{"compound": "LaRh2Si2N", "space_group": "I4/mmm", "method": "DFT (r2SCAN)", "remark": "without LO-TO splitting", "highest optical phonon frequency at Γ [cm^-1]": 968}